Calculated properties

VIrO$_5$ (C2/c), neutral v$_{\mathrm{V}}$, 28-atom supercell / r²SCAN+D3(BJ) / DOS near E$_F$ (about ±0.4 eV): 0.352 states/eV per atom / spin polarization near the Fermi level: 23.70 % / net spin magnetization integrated over the cell: 3.027 Bohr magnetons / maximum local spin moment: 0.774 Bohr magnetons
FrLiHgSe$_2$ (I-4m2), (100) surface plane, film 4.4 angstroms in thickness / HSE06 / E$_{vac}$ − E$_{CBM}$: 2.81 eV
AuAgIn4 (P4/mmm) / PET-MAD-S 1.6 (machine-learned potential) / G$_{Hill}$: 11.62 GPa / modulus of elasticity (Hill average): 32.60 GPa / second-order elastic constant C$_{11}$: 73.37 GPa / second-order elastic constant C$_{12}$: 44.72 GPa / second-order elastic constant C$_{13}$: 50.41 GPa / second-order elastic constant C$_{33}$: 64.92 GPa
SnAu, (110) film, about 15 Å thick, with In for the outermost Sn / HLE17 (remark: doubtful) / work function φ: 4.79 eV
ScZr$_2$Al (P4/mmm) / LDA / DOS near E$_F$ (about ±0.4 eV): 0.982 states/eV per atom
Au$_3$In$_3$Sb (R-3), (10-11) surface plane, film 13.2 angstroms in thickness / HSE06 / theoretical E$_g$: 0.00 eV
Ca$_2$LaCu$_4$Ga$_2$ (C2/m) / PET-OMat-S (machine-learned potential) / minimum optical phonon frequency ω$_{min}$ at the Γ point (imaginary modes negative): 54.75 cm^-1
MgPt$_4$Ni$_2$Pd$_2$ (Imm2) / MACE-MPA-0 (machine-learned potential) / formation energy per atom: -0.22 eV/atom